DFT results

MgPb<sub>3</sub>S<sub>2</sub>Se<sub>2</sub>(11-20) in #160, 6.2 Å film by PBEsol => average nearest-neighbor distance ⟨d<sub>NN</sub>⟩ 2.645 Å, slab thickness between the outermost nuclei 4.214 Å, separation of the closest pair of atoms 2.465 Å
AgZnHgGaS<sub>2</sub>Se<sub>2</sub> in #8 by PBEsol => mean interatomic distance between mercury and its 4 nearest neighbouring atoms 2.598 Å, mean interatomic distance between zinc and its 4 nearest neighbouring atoms 2.421 Å
YB<sub>6</sub>(110) in #221, 5.8 Å film by PBEsol => surface energy per unit area 2.94 J/m2
Ba<sub>2</sub>LaRhO<sub>6</sub> in #225 by MACE-MPA-0 (machine-learned potential) => isotropic aggregate V<sub>P</sub> 5.152 km s⁻¹, speed of sound (shear waves, polycrystal) 2.510 km s⁻¹, Debye characteristic temperature from elastic data 332.0 K
Ag4Hg2Sn2Se3STe4 in Cm by PBEsol => mean atomic volume 29.6 Å³/atom
ReFeP in Pnma, (010) surface, 5.6 Å film by r2SCAN => magnetic moment 0.58 μ_B/atom
Ta<sub>3</sub>MoSi<sub>2</sub>(110) in #42, 8.7 Å film by r2SCAN+SOC => electron work function 4.00 eV
BaMn<sub>2</sub>C<sub>2</sub> in #139 by optPBE-vdW => magnetic moment 0.38 μ_B/atom
Ti4TaRu in C2/m by PBEsol => electronic density of states near the Fermi level (within about 0.2 eV) 1.215 states/eV per atom
MoAgCl<sub>6</sub> in #148, Nb replacing Mo, 1 in 4 by LDA => electronic density of states near the Fermi level (within about 0.4 eV) 0.455 states/eV per atom, spin polarisation in the vicinity of the Fermi level 50.17 %, total magnetic moment per cell 2.982 Bohr magnetons, largest local spin magnetic moment μ<sub>spin</sub> 0.790 Bohr magnetons
Ba<sub>2</sub>Pt<sub>6</sub>GeAs(11-20) in #166, 6.7 Å film by PBEsol => electron work function 4.44 eV
Mo<sub>2</sub>PtC in #164 by PET-OMAD-S (machine-learned potential) (remark: without LO-TO splitting) => top zone-centre optical mode 700 cm^-1